When interstitial H near the interface of SiO2 on relaxed Si0.25Ge0.75(001) (2.8 Å into the amorphous SiO2 from interface 2, bonded to 1 Ge at charge +1, bonded to 1 H at charge -1) is calculated with hybrid DFT (HSE06) (remark: one site in one model; the defect moves or rebonds away from this site; this method missed its lab check), the isotropic 73Ge hyperfine splitting constant of the atom bearing the most spin density, in the 0 charge state is -168.1 MHz. When interstitial H near the interface of SiO2 on Si0.5Ge0.5(001) strained to Si (1.8 Å into the amorphous SiO2 from interface 1, bonded to 1 Si at charge +1, bonded to 1 Si at charge -1) is calculated with hybrid DFT (HSE06) (remark: one site in one model; this method missed its lab check), the isotropic 73Ge hyperfine splitting constant of the atom bearing the most spin density, in the 0 charge state is -114.0 MHz.